{"compound": "Cu2Ti3CrS8", "space_group": "R-3m", "system": "tellurium at the sulfur position (Te_S) (next to 1 Cu and 3 Ti), site fraction 1/16", "method": "DFT-PBEsol", "remark": "not the ground state; doubtful", "spin polarization around the Fermi energy [%]": -3.81, "total spin moment per cell [μ_B]": 5.325}
{"compound": "Sn2S3Te", "space_group": "P1", "system": "chlorine at the tellurium position (Cl_Te) (site 1 of 2), site fraction 1/4", "method": "r²SCAN+D3(BJ)", "a-axis lattice constant [angstrom]": 3.760, "length of lattice vector b [angstrom]": 6.516, "unit-cell parameter c [angstrom]": 12.94, "⟨d_NN⟩ (dopant site, 3-fold coordination) [angstrom]": 2.797, "change in cell volume per atom [%]": -1.525}
{"compound": "Ir3Co5", "space_group": "I-4m2", "method": "DFT-r2SCAN", "a-axis lattice constant [angstrom]": 3.669, "unit-cell parameter c [angstrom]": 14.80, "density ρ [g cm⁻³]": 14.52, "avg. NN distance r_NN [angstrom]": 2.561, "mean separation ⟨d⟩ between iridium and its 12 closest neighbors [angstrom]": 2.612}
{"compound": "Ca5Ge3O11", "space_group": "P-1", "system": "tin at the germanium position (Sn_Ge) (site 2 of 3), site fraction 1/6", "method": "DD-r²SCANH", "calculated maximum gap around the Fermi energy [eV]": 6.540, "calculated electronic gap between occupied and empty levels [eV]": 6.540}